First-principles data

Task: estimate the r2SCAN+rVV10 result for single Ni atom on freestanding pristine monolayer PtS2 in the 1T phase (at its landing site).
Answer: Bader charge of Ni 0.48 e, Hirshfeld moment of Ni 0.00 μB, net spin moment 0 μB, shortest Ni-S distance 2.17 Å and shortest Ni-Pt distance 2.53 Å

Task: estimate the DFT-HSE06 result for Li at an interstitial site in α-quartz SiO2 (Δμi = 0 for all elements, relative to the elemental phases) (remark: a lower state may be missing; not checked against measurements).
Answer: formation energy with Fermi level in mid gap -1.74 eV, most stable charge with Fermi level in mid gap 1 e, formation energy with Fermi level at valence band top (charge +1) -5.65 eV and formation energy with Fermi level at valence band top (charge 0) 1.79 eV

Q: What does r2SCAN + T-matrix and Boltzmann transport give for interstitial Na in C (Fd-3m) (charge +1, no free-carrier scattering, 1e20 defects/cm³, 300 K, relaxation-time approximation) (remark: this method missed its lab check on dopants that give free carriers)?
A: The phonon frequency (below which 50% of the heat is carried) is 4.5 THz and the phonon mean free path (below which 50% of the heat is carried) is 2500 nm.

Q: What does r2SCAN+rVV10 give for monoclinic (P21/c) ZrO2 with Sr on 6.25% of the cation sites and compensating vacancies on 3.12% of the O sites (clamped to the polar phase's (001) plane at -2% biaxial strain, in its own lowest orientation, one quasi-random Zr30Sr2O62 cell)?
A: The volume per cation site is 34.60 Å³ and the mean in-plane stress (positive if tensile) is -8.2 GPa.

Task: estimate the rev-vdW-DF2//r2SCAN+rVV10 result for the reaction HF(g) → HF(surface, split or whole) on rearranged surface-fluorinated m-ZrO2(-111) slab bearing F, with HF adsorbed at an areal density of 0.8 nm⁻² (surface unit cell of 1.33 nm²) (remark: not checked against measurements; a rebuilt layer, which a real surface needn't reach).
Answer: mean reaction energy (from zero up to this coverage) -0.89 eV

Task: estimate the r2SCAN+rVV10 result for the reaction HfCpCl3 → Hf(C5H5)Cl2* + Cl* (HfCpCl3 = trichloro(cyclopentadienyl)hafnium) at a full inhibitor layer of (dimethylamino)trimethylsilane (bound by SiMe3(NMe2) → SiC5H14N* + ½ H2; 1.9 per nm²) on Ru(0001) (clean surface) (1.57 nm² surface unit cell) (remark: not checked against measurements; the inhibitors move aside, over an unknown barrier).
Answer: reaction energy (from the separated reactants to the adsorbed products) -1.34 eV

Task: estimate the scalar-relativistic MP2 result for a pair of neutral O and Fe atoms in vacuum (head-on impact, CM-frame energies, lowest electronic state obtained) (remark: not checked against measurements).
Answer: distance of closest approach (at 30 eV) 0.919 Å, distance of closest approach (at 100 eV) 0.717 Å, distance of closest approach (at 300 eV) 0.547 Å, distance of closest approach (at 1000 eV) 0.3756 Å and distance of closest approach (at 3000 eV) 0.2335 Å

Q: What does DFT-r2SCAN give for an In atom (bonded to 6 O; 2.57 Å from the defect) at interstitial H (charge -1; as a hydroxyl; nearest metals Ga at 2.5 Å, In at 2.6 Å, In at 2.8 Å, In at 2.9 Å and In at 3.0 Å) in amorphous indium-gallium oxide (1:1 In:Ga) (remark: not checked against measurements; a learned potential made the glass; metals trap two of the electrons, and in HSE06 such forms are almost never as stable as charge +1; includes a lasting rearrangement of the glass; without the cell's charged background, about 0.2 eV higher per unit of positive charge; with the core hole its sign may differ)?
A: The initial-state In 1s binding-energy shift (relative to its element's mean in the defect-free film) is -0.44 eV and the initial-state In 1s binding-energy shift (relative to the same atom without the defect) is -0.12 eV.

Q: What does PBE0-D3(BJ)//ωB97X-D3(BJ) give for the gas-phase dissociative ionization e⁻ + AsH2(NEtMe) → AsH(NEtMe)⁺ + H + 2 e⁻ (remark: not checked against measurements)?
A: The thermochemical threshold energy at 0 K is 9.41 eV.

Task: estimate the DFT-PBEsol result for the Mo/Ta2N/Mo trilayer of bcc Mo(110) and approximately 10 Å of Ta2N quenched from the melt (minimum-energy sample out of 3 small ones, bottom layer first, close-packed directions ∥) (remark: the same calculation in r2SCAN missed its lab check; a learned potential made the glass; the film has reacted with the leads).
Answer: rigid work of separation (at the weakest rigid cut) 5.27 J/m², relaxed work of separation (at the weakest rigid cut) 4.09 J/m², rigid work of separation (between the lower Mo and the Ta2N) 5.79 J/m² and rigid work of separation (between the Ta2N and the upper Mo) 6.33 J/m²

Q: What does optB88-vdW//rev-vdW-DF2 give for the splitting of CCHCHCHC* into CHCHC* and CHC* on the Al3Ta(110) surface with aluminum as the outermost layer (remark: the same calculation in rev-vdW-DF2 missed its lab check)?
A: The activation barrier from the adsorbed reactant is 1.54 eV.

Q: What does LAK on r2SCAN geometries give for an O atom (bonded to 1 Ga and 3 Zn at 1.84 to 2.07 Å) in amorphous 1:1:2 indium-gallium-zinc oxide (quenched, defect-free, sample ID 3) (remark: such values missed their lab check; a learned potential made the glass; the sign means little, as η is near 1)?
A: The quadrupole coupling C_Q of ¹⁷O is 1.86 MHz.

Q: What does r2SCAN+rVV10 give for isopropanol adsorbed on amorphous HfO2 with 6.7 OH per nm² (1.19 nm² cell) (remark: not checked against measurements; one patch of a glass that a learned potential made)?
A: The molecular adsorption energy (negative if bound) is -1.25 eV.

Task: estimate the RPBE//r2SCAN+rVV10 result for the reaction Sc* + 3 F* + 2 HCOOH(g) → Sc vacancy + ScF(HCOO)2(g) + 2 HF(g) at a top Sc atom (originally bonded to 5 F) on 5-coordinated surface site of ScF3 (100) (surface unit cell of 1.62 nm²) (remark: r2SCAN+rVV10 missed its lab check on which materials etch; the vacancy's form may be peculiar to r2SCAN+rVV10).
Answer: overall reaction energy per atom removed 4.55 eV

Task: estimate the transition-state theory with Eckart tunneling on PBE0-D3(BJ)//ωB97X-D3(BJ) result for the gas-phase protolysis Rh(MeCp)(chd) + HCl → Rh(chd)Cl + MeCpH (MeCpH: 1-methylcyclopentadiene, chd: 1,3-cyclohexadiene) (remark: the same calculation in ωB97M-V missed its lab check on rates).
Answer: log10 of the rate constant in cm³ molecule⁻¹ s⁻¹ (100 °C, high-pressure limit) -25.0, log10 of the rate constant in cm³ molecule⁻¹ s⁻¹ (200 °C, high-pressure limit) -22.6, log10 of the rate constant in cm³ molecule⁻¹ s⁻¹ (300 °C, high-pressure limit) -21.0 and log10 of the rate constant in cm³ molecule⁻¹ s⁻¹ (400 °C, high-pressure limit) -19.9

Task: estimate the PBEsol at r2SCAN's lattice result for C on Si's site next to interstitial N in diamond cubic Si (Fd-3m) (charge +1, Cs symmetry, local vibrational mode: the 3rd highest of 5, mainly a stretch of Si-C).
Answer: harmonic wavenumber (64-site cell, one k-point) 695 cm-1

Task: estimate the HSE06-D3(BJ)//r2SCAN+rVV10 result for the reaction SiH2Cl2(g) → SiH2Cl* + Cl* (dissociative adsorption; SiH2Cl goes to the Ge atom and Cl to the Si atom) at the two atoms of one dimer (bare Si and bare Ge) on (001)-(2×1) surface of Si0.75Ge0.25 strained to silicon (−1.0%), hydrogen-terminated away from the reaction site (surface cell area 2.36 nm²) (remark: not checked against measurements; one random arrangement of the alloy).
Answer: adsorption energy before reaction (negative if bound) -0.54 eV and reaction energy (from the separated reactants to the product) -2.30 eV

Q: What does RPBE//rev-vdW-DF2 give for atomic H adsorbed on Mo(110) precovered with 4.6 H per nm² (1.75 nm² cell) (remark: the same calculation in rev-vdW-DF2 missed its lab check on clean surfaces; the clean surface's cell may differ in width)?
A: The change in adsorption energy from the clean surface (positive if weaker) is -0.03 eV.

Q: What does DD-r2SCAN give for Bi incorporated on the Hf sublattice in HfSiO4 (I4_1/amd) (lowest-energy configuration for each charge state) (remark: not checked against measurements)?
A: The lowest principal value of the elastic dipole (positive if it expands the crystal) (charge +1, Fermi level at the valence band top) is 0.5 eV, the middle principal value of the elastic dipole (positive if it expands the crystal) (charge +1, Fermi level at the valence band top) is 0.5 eV and the highest principal value of the elastic dipole (positive if it expands the crystal) (charge +1, Fermi level at the valence band top) is 3.5 eV.

Task: estimate the r2SCAN+rVV10 result for lone hafnium atom on a free-standing one-layer 1H-MoSe2 membrane with one vacant Se column (two Se atoms missing) (as-landed position, N_sheet = 79 with PBC).
Answer: highest filled level relative to the vacuum (on the atom's side) -5.10 eV and lowest empty level relative to the vacuum (on the atom's side) -4.06 eV

Q: What does BEEF-vdW on rev-vdW-DF2 geometries give for an ordered monolayer of the carboxylic acid C9H18O2 (R-COOH → RCOO* + ½ H2, R = octyl) on adsorbate-free W(110) surface (remark: this kind of calculation missed its lab check; at one density or more, a carboxylate has bent over, and binds through its carbon too)?
A: The packing density with the lowest energy per molecule (out of 3.54, 4.04 and 4.72) is 4.72 molecules/nm².

Q: What does LAK ΔSCF on r2SCAN geometries give for an O atom (of a hydroxyl; neighbours Ga at 2.08 Å (which has 5 O), Zn at 2.11 Å (4 O), In at 2.19 Å (5 O); H at 0.973 Å; 0.97 Å from the defect) at an O vacancy holding two H (charge +2; as one H on metal and a hydroxyl; the missing O was bonded to 2 In and 1 Ga; nearest metals Ga at 1.8 Å, In at 2.1 Å, In at 3.0 Å, Ga at 3.7 Å and Ga at 3.7 Å) in InGaZnO4 (amorphous) (remark: a learned potential made the glass; without the cell's charged background, about 0.2 eV higher per unit of positive charge)?
A: The core-level O 1s binding-energy shift (relative to its element's mean in the defect-free film) is 1.73 eV.

Task: estimate the r2SCAN+rVV10 result for SiF4 on Ir(111) with one fcc-hollow O per four surface Ir atoms in a (2×2) arrangement (non-dissociative adsorption, θ = 0.98 nm⁻²).
Answer: net Bader charge on the adsorbate -0.02 e and work function change on adsorption -0.07 eV

Q: What does ωB97M-V/SMD//B3LYP-D4 with no outer waters give for aqueous [Ru(C6H5N3)(H2O)5]²⁺ (octahedral, singlet, ligand bound by 1 ring N, protonated at ring N; ligand, in any protonation state: benzotriazole)?
A: The intrinsic atomic orbital charge on Ru is 0.91 e, the intrinsic atomic orbital charge on the benzotriazole ligand is 0.24 e, the mean intrinsic atomic orbital charge per water ligand is 0.17 e and the intrinsic atomic orbital charge on the most positive H is 0.436 e.

Q: What does rev-vdW-DF2//r2SCAN+rVV10 give for the reaction MoO2Cl2 → MoOCl2* + O* on bare cubic TaN(100), distorted (1.54 nm² surface unit cell) (remark: r2SCAN+rVV10 missed its lab check on barriers; a higher saddle may lie on the way; its electronic state is in doubt; other bonds change too; the ideal slab's distortion is peculiar to this cell; the saddle may be that of another motion)?
A: The activation barrier (from the adsorbed state) is 1.23 eV and the transition-state energy (relative to the separated reactants) is -4.58 eV.

Task: estimate the optB86b-vdW on r2SCAN geometries result for Cu migration by the vacancy mechanism in RuAl (Pm-3m) (on Ru's site, paired with a vacancy of Ru) (remark: the same calculation in r2SCAN missed its lab check; an upper bound).
Answer: activation energy of diffusion at a fixed vacancy concentration 2.13 eV

Task: estimate the r2SCAN+rVV10 result for the etch step *OH + *OH → *O + H2O(g) (H2O forming from OH and a neighbouring OH; once the site has reacted with 2 HF) on clean rutile TiO2(110) surface (surface unit cell of 1.15 nm²) (remark: not checked against measurements; sensitive to the slab's thickness; the initial surface may have a lower form).
Answer: activation barrier 1.38 eV and reverse barrier (from the adsorbed products) 0.87 eV

Task: estimate the RPBE//rev-vdW-DF2 result for the reaction CoCp2* → Co(Cp)* + (Cp)* on Co(0001) (remark: this method puts whole depositions too far uphill).
Answer: reaction energy (each species adsorbed separately) -0.71 eV

Q: What does DFT-r2SCAN give for P in place of Ru at the RuAl(110) / 3C-SiC(111) (Si-terminated) coincidence interface (one solute atom per 1.64 nm², with SiC strained 0.8% and -1.3% to fit a 13:20 surface-cell match at 16.1° rotation) (remark: this method missed its lab check; an idealized interface, with no sites tried inside the SiC; the host has moments that may be an artifact)?
A: The Rice-Wang change in the work of separation per solute atom (negative if embrittling) (solute on the RuAl fracture surface) is -1.11 eV and the change in the work of separation per area (solute on the RuAl fracture surface) is -0.11 J/m².

Task: estimate the HSE06 on r2SCAN geometries result for a Zn atom (bonded to 4 O; 3.09 Å from the defect) at interstitial H (charge -1; as a hydroxyl; nearest metals Zn at 2.2 Å, Ga at 2.3 Å, Zn at 2.5 Å, Zn at 2.6 Å and Zn at 2.7 Å) in amorphous Ga-Zn oxide (Ga:Zn = 1:5) (remark: such values missed their lab check; a learned potential made the glass; metals trap two of the electrons, and in HSE06 such forms are almost never as stable as charge +1; includes a lasting rearrangement of the glass).
Answer: quadrupole coupling C_Q of ⁶⁷Zn 13.3 MHz

Task: estimate the ωB97M-V//ωB97X-D3(BJ) result for gaseous ZnEtPh (name: ethyl(phenyl)zinc).
Answer: C 2p share of the orbital emptied by vertical ionization 98 % and root-mean-square radius of the orbital emptied by vertical ionization 1.8 Å

Q: What does r2SCAN-D4//ωB97X-D3(BJ) give for the gas-phase electron–FeF(CO)2 collision process yielding the Fe(CO)2⁺ fragment ion, a neutral F atom and 2 free electrons (remark: not checked against measurements; a ground state's spin is unsure)?
A: The thermochemical threshold energy at 0 K is 11.90 eV.